First-principles data

Crystal	Space group	Case	Functional	Remark	Result
HfPtS₂Se₂	Pm, #6	-3% uniaxial strain along [010]	PBE+D3(BJ)	without LO-TO splitting	highest zone-center phonon 338 cm⁻¹
SnSi₅Ge₆	P3m1, #156	-	DFT (PBEsol)	-	lattice constant a 3.988 Å; lattice constant c 19.61 Å; density 4.272 g/cm³; mean distance to the nearest neighbour 2.418 Å